Computed values

When TiAl(110) [P4/mmm] on Sc2Te3(001) [Fddd] is calculated with r2SCAN+rVV10, the shortest distance across is 2.73 Å and the interface dipole is -0.352 eV. When Nb3B4(001) [Immm] on HfZrO4(001) [P-1] [baddeleyite (001)] is calculated with r2SCAN+rVV10, the shortest distance across is 1.98 Å and the interface dipole is -0.364 eV. When Im-3m Cr(100) on Ima2 Ba2In2O5(100) is calculated with r2SCAN+rVV10, the shortest distance across is 1.95 Å. When Ba4Ta2O9(0001) [P63/m] on CaAl4O7(11-1) [C2/c] is calculated with r2SCAN+rVV10, the shortest distance across is 1.73 Å. We ran r2SCAN+rVV10 on ErSb(100) [Fm-3m] on As2O5(100) [P212121] and found that its shortest distance across is 2.08 Å and its interface dipole is -1.93 eV. We ran r2SCAN+rVV10 on YSi2(10-10) [P6/mmm] on Ag2SO4(011) [Fddd] and found that its shortest distance across is 2.09 Å and its interface dipole is -0.835 eV. When Au(111) [Fm-3m] on MnPS3(001) [C2/m], fit 2 is calculated with r2SCAN+rVV10, the shortest distance across is 3.02 Å and the interface dipole is 0.760 eV. We ran r2SCAN+rVV10 on YMg(100) [Pm-3m] on BaSnO3(100) [Pm-3m] and found that its shortest distance across is 1.88 Å and its interface dipole is -0.262 eV. When YH2(111) [Fm-3m] on Bi2Te3(0001) [R-3m] is calculated with r2SCAN+rVV10, the shortest distance across is 2.94 Å and the interface dipole is -2.11 eV. When Cr2AlC(0001) [P63/mmc] on InF3(0001) [R-3c] is calculated with r2SCAN+rVV10, the shortest distance across is 1.69 Å and the interface dipole is -0.749 eV. When TiN(100) [Fm-3m] on MgTe2O5(010) [Pbcn] is calculated with r2SCAN+rVV10, the shortest distance across is 1.72 Å and the interface dipole is -1.90 eV. We ran r2SCAN+rVV10 on Sn(100) [I41/amd] on AlInP2(100) [P-4m2] [zincblende (110)] and found that its shortest distance across is 2.64 Å and its interface dipole is -0.621 eV. When Sn(100) [I41/amd] on Ba2ZnAs2(110) [Ibam], fit 2 is calculated with r2SCAN+rVV10, the shortest distance across is 2.73 Å and the interface dipole is 1.90 eV. We ran r2SCAN+rVV10 on TiN(100) [Fm-3m] on Rh2S3(100) [Pbcn] and found that its shortest distance across is 2.50 Å and its interface dipole is -2.20 eV. When CaTi2O4(021) [Cmcm] on Ba2SnO4(001) [I4/mmm], fit 2 is calculated with r2SCAN+rVV10, the shortest distance across is 1.77 Å and the interface dipole is 2.51 eV. When Cmcm TiSi2(021) on F-43m AlP(110) is calculated with r2SCAN+rVV10, the shortest distance across is 2.23 Å and the interface dipole is 0.428 eV.